DFT-PBEsol run on trigonal GaAl3N4 [P3m1, trigonal], (0001) plane strained biaxially by +3%, remaining dimensions unchanged finished: mean distance to the nearest neighbour = 1.931 Å, shortest distance from N to its first shell of neighbours = 1.921 Å, longest distance from N to its first shell of neighbours = 1.991 Å
DFT-PBEsol run on GeSiCS, 2D sheet finished: mean distance to the nearest neighbour = 1.964 Å, height between the outermost atoms = 3.814 Å, lattice constant a = 3.304 Å, mean distance from the Ge site to its 3 nearest neighbours = 2.085 Å
DFT-PBEsol run on Pb4Ge2Se4TeS [Amm2], on the lattice of Pb4Sn2Se4TeS finished: mean distance to the nearest neighbour = 2.807 Å, mean distance from the Ge site to its 6 nearest neighbours = 3.000 Å
DFT-PBEsol run on Ga2AlN3 [P3m1], +3% biaxial strain in the (0001) plane, other dimensions held finished: mean distance to the nearest neighbour = 1.947 Å, shortest distance from N to its first shell of neighbours = 1.906 Å, longest distance from N to its first shell of neighbours = 1.984 Å
DFT (r2SCAN) run on orthorhombic Sn3SSe2 [Immm, orthorhombic], lattice fixed to that of Pb3SSe2 finished: mean distance to the nearest neighbour = 3.028 Å, mean distance from the Sn site to its 6 nearest neighbours = 3.056 Å
DFT-PBEsol run on orthorhombic CoCuSn8 [C222, orthorhombic], lattice fixed to that of CoAuSn8 finished: mean distance to the nearest neighbour = 2.696 Å, mean distance from the Cu site to its 8 nearest neighbours = 2.807 Å
DFT-PBEsol run on rhombohedral CsICl2 [R-3m, rhombohedral], under +1.5% shear between [0001] and [1-100] finished: mean distance to the nearest neighbour = 2.808 Å, shortest distance from Cl to its first shell of neighbours = 2.540 Å, longest distance from Cl to its first shell of neighbours = 2.540 Å
DFT-PBEsol run on CuS, 2D sheet finished: mean distance to the nearest neighbour = 2.278 Å, height between the outermost atoms = 2.525 Å, lattice constant a = 3.792 Å, mean distance from the Cu site to its 4 nearest neighbours = 2.278 Å